Simulation summary

## Dy2 Sb5 (space group No. 11)
r²SCAN+rVV10 results
Dy-5d N(E<sub>F</sub>) per eV per Dy atom: 0.15
Sb-5s N(E<sub>F</sub>) per eV per Sb atom: 0.026
Sb-5p N(E<sub>F</sub>) per eV per Sb atom: 0.20

## VMnPd2 (space group P4/mmm)
r²SCAN results
occupation n_3d per V atom: 3.8
E<sub>F</sub>-referenced center of mass of the occupied V 3d partial DOS: -1.74 eV
occupation n_3d per Mn atom: 5.5
E<sub>F</sub>-referenced center of mass of the occupied Mn 3d partial DOS: -2.89 eV
occupation n_4d per Pd atom: 9.3
E<sub>F</sub>-referenced center of mass of the occupied Pd 4d partial DOS: -3.51 eV

## Ga3 Mg3 Pt2 (space group No. 63)
r²SCAN results
occupation n_5d per Pt atom: 9.2
E<sub>F</sub>-referenced center of mass of the occupied Pt 5d partial DOS: -3.77 eV
occupation n_4s per Ga atom: 1.4
E<sub>F</sub>-referenced center of mass of the occupied Ga 4s partial DOS: -6.57 eV
occupation n_4p per Ga atom: 2.7
E<sub>F</sub>-referenced center of mass of the occupied Ga 4p partial DOS: -3.24 eV

## Zr2CoPdCu (space group P21/m)
r²SCAN results
net spin moment: 0.0 Bohr magnetons per atom